Computed values

compound & space group & system & functional & remark & result \\
\hline
triclinic MgCu2P2O8 & P1, #1 & antimony-for-phosphorus substitution (site 2 of 2), 1/8 substitution & r²SCAN & - & total magnetization of the cell 0.000 μB; highest spin moment of any atom 0.722 μB \\
(11-20)-oriented hexagonal K6AsBi surface & P-6m2, #187 & film 14.9 angstroms in thickness & HSE06 & - & electron affinity χ 2.5 eV \\
In5Al2Sb7 & Imm2 & neutral Sb vacancy (site 2 of 4), 28-atom cell, from the pure elements & BLYP & doubtful: it includes the strain energy of another functional's geometry & E_form 2.1 eV \\
BaInAs & Pnma & P substituting for As, 12.5% P & r²SCAN & - & cell length a 7.905 Å; b-axis length 5.069 Å; c-axis length 9.586 Å; average bond length at the dopant site (2 nearest neighbors) 2.688 Å; volume change per atom -0.785 % \\
(11-20)-oriented monoclinic BeZnS2 surface & Cm, #8 & film 3.6 angstroms in thickness & PBEsol & - & ionization energy 6.5 eV \\
trigonal Ti2Mo2AlC3 & P3m1, #156 & - & SevenNet-0 (machine-learned potential) & - & B0 181 GPa \\
(100)-oriented tetragonal Ag4Zn5 surface & I4/mmm, #139 & film 12.4 angstroms in thickness & r²SCAN & - & ⟨dNN⟩ 2.664 Å; film thickness measured between the outermost atomic centers 11.01 Å; shortest interatomic distance d_min 2.597 Å \\
SnSi3C2Ge2 & Fmm2 & (110) surface, 4.9 Å film & HSE06 & - & computed band gap Eg 1.1 eV \\
tetragonal ordered Mg0.5Zn0.5O & I-42d, #122 & manganese-for-zinc substitution, +0.75% biaxial strain in the (001) plane, 1/8 doping & SCAN & - & total magnetization of the cell 5 μB; highest spin moment of any atom 4.394 μB \\
monoclinic ordered In0.1Ga0.1Al0.8As0.8Sb0.2 & Pm, #6 & - & r²SCAN & - & enthalpy of formation -0.5 eV atom⁻¹ \\
TaMo3Se7Te & P1 & Sb substituting for Se (site 1 of 7), 1 in 14 & r2SCAN+D3(BJ)-ATM+SOC & - & density of states N(E) averaged over approximately EF ± 0.4 eV 0.457 states/eV per atom \\
trigonal Hf10Ga6C & P-31m, #162 & - & PBEsol & - & lowest zone-center optical phonon frequency (negative if imaginary) 40.05 1/cm \\